DFT results

PBE0-D3(BJ) run on gas-phase reaction SeMe(iPr) → SeMe + iPr finished: Se-C bond length to the leaving ligand in the reactant = 1.964 Å, total Wiberg-Mayer bond index to the leaving ligand = 0.96, relaxed force constant of the cleaved bond, before cleavage = 233 N/m, net Bader charge on the leaving group in the reactant = -0.04 e, D_e to unrelaxed fragments = 296 kJ mol⁻¹
PBE0-D3(BJ) run on gas-phase reaction SeHPh → SeH + Ph finished: Se-C bond length to the leaving ligand in the reactant = 1.904 Å, total Wiberg-Mayer bond index to the leaving ligand = 1.04, relaxed force constant of the cleaved bond, before cleavage = 291 N/m, net Bader charge on the leaving group in the reactant = -0.15 e, D_e to unrelaxed fragments = 338 kJ mol⁻¹
PBE0-D3(BJ) run on gas-phase reaction SeH(nPr) → SeH + nPr finished: Se-C bond length to the leaving ligand in the reactant = 1.955 Å, total Wiberg-Mayer bond index to the leaving ligand = 1.00, relaxed force constant of the cleaved bond, before cleavage = 245 N/m, net Bader charge on the leaving group in the reactant = -0.03 e, D_e to unrelaxed fragments = 313 kJ mol⁻¹